Computed values

Task: estimate the TASK on r2SCAN geometries result for diamond (Fd-3m) with B_C defects at a concentration of 5.5×10²¹ cm⁻³ (site fraction 3.12%) (regularly spaced neutral dopants, constrained to the pristine r2SCAN cell, no SO coupling) (remark: not checked against measurements).
Answer: dopant scattering strength for holes 0.82 eV from the band edge at scattering vector 1.25 Å⁻¹, as rms matrix element times cell volume 57 eV Å³

Q: What does r2SCAN meta-GGA give for cubic BN (F-43m) with a 6.25% Be fraction on the B sublattice (5.3×10²¹ cm⁻³) (regularly spaced neutral dopants, constrained to the pristine r2SCAN cell, no SO coupling) (remark: not checked against measurements)?
A: The dopant scattering strength for holes 0.47 eV from the band edge at scattering vector 1.23 Å⁻¹, as rms matrix element times cell volume is 34 eV Å³.

Task: estimate the HSE06 on r2SCAN geometries result for BP (space group F-43m) doped with C to 1.3×10²¹ cm⁻³ (3.12% substitution of P) (regularly spaced neutral dopants, constrained to the pristine r2SCAN cell, no SO coupling) (remark: not checked against measurements).
Answer: dopant scattering strength for holes 0.43 eV from the band edge at scattering vector 0.69 Å⁻¹, as rms matrix element times cell volume 24 eV Å³

Q: What does LAK on r2SCAN geometries give for Be-substituted GaAlAs2 (P-4m2, 3.12% of Al atoms replaced, dopant density 3.4×10²⁰ cm⁻³) (long-range-ordered alloy, regularly spaced neutral dopants, constrained to the pristine r2SCAN cell, no SO coupling) (remark: not checked against measurements)?
A: The dopant scattering strength for holes 0.17 eV from the band edge at scattering vector 0.48 Å⁻¹, as rms matrix element times cell volume is 35 eV Å³.